## cubic rhodium metal (Rh) (No. 225), tantalum atoms randomly occupying rhodium lattice sites, concentration of 5.8 per 100 host sites
DFT-PBEsol results
root-mean-square displacement of atoms from their ideal lattice positions: 0.04 Å
peak principal strain w.r.t. the perfect crystal of equal volume, any cell, error up to 2 percentage points: 0.1 %

## cubic aluminum (Al) (No. 225), sulfur atoms randomly occupying aluminum lattice sites, concentration of 12.0 per 100 host sites
DFT-PBEsol results
remark: the lattice partly rebuilt itself on relaxing; a cell changed shape, which a film might not allow
root-mean-square displacement of atoms from their ideal lattice positions: 0.52 Å
peak principal strain w.r.t. the perfect crystal of equal volume, any cell, error up to 2 percentage points: 4.1 %

## cubic ruthenium aluminide (RuAl) (No. 221), gallium atoms randomly occupying aluminum lattice sites, 12% of Al sites, equivalent to 6.1 per 100 total lattice sites
DFT-PBEsol results
root-mean-square displacement of atoms from their ideal lattice positions: 0.01 Å
peak principal strain w.r.t. the perfect crystal of equal volume, any cell, error up to 2 percentage points: 0.0 %

## cubic intermetallic IrAl (No. 221), silicon atoms randomly occupying aluminum lattice sites, 12% of Al sites, equivalent to 6.1 per 100 total lattice sites
DFT-PBEsol results
remark: a cell changed shape, which a film might not allow
root-mean-square displacement of atoms from their ideal lattice positions: 0.06 Å
peak principal strain w.r.t. the perfect crystal of equal volume, any cell, error up to 2 percentage points: 5.7 %

## Al3Y (P63/mmc), randomly placed Al vacancies, 6.2 per 100 lattice sites, or 8% of the Al sites
DFT-PBEsol results
root-mean-square displacement of atoms from their ideal lattice positions: 0.08 Å
peak principal strain w.r.t. the perfect crystal of equal volume, any cell, error up to 2 percentage points: 1.0 %

## W (Im-3m), randomly placed Sn atoms on W sites, 3.0 per 100 lattice sites
DFT-PBEsol results
root-mean-square displacement of atoms from their ideal lattice positions: 0.03 Å
peak principal strain w.r.t. the perfect crystal of equal volume, any cell, error up to 2 percentage points: 0.1 %

## hexagonal intermetallic Sc2Al (No. 194), aluminum atoms randomly occupying scandium lattice sites, 9% of Sc sites, equivalent to 5.9 per 100 total lattice sites
DFT-PBEsol results
root-mean-square displacement of atoms from their ideal lattice positions: 0.17 Å
peak principal strain w.r.t. the perfect crystal of equal volume, any cell, error up to 2 percentage points: 0.3 %

## cubic titanium nitride (TiN) (No. 225), copper atoms randomly occupying titanium lattice sites, 6% of Ti sites, equivalent to 2.9 per 100 total lattice sites
DFT-PBEsol results
root-mean-square displacement of atoms from their ideal lattice positions: 0.05 Å
peak principal strain w.r.t. the perfect crystal of equal volume, any cell, error up to 2 percentage points: 0.2 %

## orthorhombic dicobalt silicide (Co2Si) (No. 62), randomly distributed Co vacancies, 5% of Co sites or 3.1 defects per 100 total sites, initial magnetic moments parallel
DFT-PBEsol results
root-mean-square displacement of atoms from their ideal lattice positions: 0.07 Å
peak principal strain w.r.t. the perfect crystal of equal volume, any cell, error up to 2 percentage points: 0.7 %

## orthorhombic titanium monosilicide (TiSi) (No. 62), O atoms dispersed at random in the lattice interstices, concentration of 12.0 per 100 host sites
DFT-PBEsol results
remark: a cell changed shape, which a film might not allow
root-mean-square displacement of atoms from their ideal lattice positions: 0.19 Å
peak principal strain w.r.t. the perfect crystal of equal volume, any cell, error up to 2 percentage points: 5.3 %
average number of Si neighbors per interstitial atom: 1
average number of Ti neighbors per interstitial atom: 3

## tetragonal copper dialuminide (CuAl2) (No. 140), tantalum atoms randomly occupying aluminum lattice sites, 4% of Al sites, equivalent to 2.9 per 100 total lattice sites
DFT-PBEsol results
root-mean-square displacement of atoms from their ideal lattice positions: 0.10 Å
peak principal strain w.r.t. the perfect crystal of equal volume, any cell, error up to 2 percentage points: 0.6 %

## cubic trinickel aluminide (Ni3Al) (No. 221), O atoms dispersed at random in the lattice interstices, concentration of 2.9 per 100 lattice sites, magnetic moments initialized parallel
DFT-PBEsol results
root-mean-square displacement of atoms from their ideal lattice positions: 0.07 Å
peak principal strain w.r.t. the perfect crystal of equal volume, any cell, error up to 2 percentage points: 0.1 %
average number of Al neighbors per interstitial atom: 2
average number of Ni neighbors per interstitial atom: 4

## cubic iridium (Ir) (No. 225), germanium atoms randomly occupying iridium lattice sites, concentration of 5.8 per 100 host sites
DFT-PBEsol results
root-mean-square displacement of atoms from their ideal lattice positions: 0.03 Å
peak principal strain w.r.t. the perfect crystal of equal volume, any cell, error up to 2 percentage points: 0.1 %

## hexagonal cobalt (Co) (No. 194), O atoms dispersed at random in the lattice interstices, concentration of 3.1 per 100 lattice sites, magnetic moments initialized parallel
DFT-PBEsol results
root-mean-square displacement of atoms from their ideal lattice positions: 0.07 Å
peak principal strain w.r.t. the perfect crystal of equal volume, any cell, error up to 2 percentage points: 0.4 %
average number of Co neighbors per interstitial atom: 6

## Mo (Im-3m), randomly placed Sn atoms on Mo sites, 3.0 per 100 lattice sites
DFT-PBEsol results
root-mean-square displacement of atoms from their ideal lattice positions: 0.04 Å
peak principal strain w.r.t. the perfect crystal of equal volume, any cell, error up to 2 percentage points: 0.1 %

## cubic cobalt aluminide (CoAl) (No. 221), site-exchange disorder, chemical long-range order 0.75 (1 ordered, 0 random), spin-polarized from a ferromagnetic start
DFT-PBEsol results
remark: from only two cells
root-mean-square displacement of atoms from their ideal lattice positions: 0.10 Å
peak principal strain w.r.t. the perfect crystal of equal volume, any cell, error up to 2 percentage points: 0.4 %

## cubic nickel monoaluminide (NiAl) (No. 221), sulfur atoms randomly occupying aluminum lattice sites, 12% of Al sites, equivalent to 6.1 per 100 total lattice sites
DFT-PBEsol results
remark: many defects may have changed form on relaxing; not fully relaxed
root-mean-square displacement of atoms from their ideal lattice positions: 0.18 Å
peak principal strain w.r.t. the perfect crystal of equal volume, any cell, error up to 2 percentage points: 0.4 %

## trigonal intermetallic Cu2Al3 (No. 164), copper atoms randomly occupying aluminum lattice sites, 10% of Al sites, equivalent to 6.0 per 100 total lattice sites
DFT-PBEsol results
root-mean-square displacement of atoms from their ideal lattice positions: 0.10 Å
peak principal strain w.r.t. the perfect crystal of equal volume, any cell, error up to 2 percentage points: 0.7 %